Computed values

Compound, System, Functional, Remark, Result
(2×1)-reconstructed Si(001) slab with the remaining surface sites capped by Cl atoms, "reaction NH3(g) → NH2* + H* (dissociative adsorption) at the two atoms of one dimer (bare Si and bare Si), computational cell spanning 2.36 nm^2", RPBE//r2SCAN+rVV10, not checked against measurements, adsorption energy prior to reaction (negative values indicate binding) -1.39 eV; E(product) − E(separated reactants) -1.95 eV
vacant Mo site in free-standing monolayer 2H-MoSe₂, -, r2SCAN+rVV10 + SOC, such values missed their lab check, transition level ε(1−/2−) measured from the VBM 1.78 eV; transition level ε(1−/2−) measured down from the CBM -0.32 eV; defect level ε(-1/-2) with respect to the vacuum level -3.70 eV
F-doped Σ5 (001) twist grain boundary in fcc Rh, one segregated atom for every 0.72 nm² of boundary, DFT-r2SCAN, only its sign was checked against measurements, "free-surface minus interface segregation energy per solute atom (Rice-Wang, negative = embrittling), with the most stable site on either fracture surface -2.60 eV; ΔW_sep (solute at its lowest-energy fracture-surface site) -0.58 J m-2"
Ru(0001) (clean surface), "inhibitor layer of CF3C2H4SH (bound by CF3C2H4SH → C3H4SF3* + ½ H2), 1.57 nm² periodic slab, molecular surface concentration 0.6 nm⁻²", r2SCAN+rVV10, -, van der Waals surface coverage 0.15; largest opening diameter 10.0 Å; mean height of the topmost atoms of the molecules above the surface 5.8 Å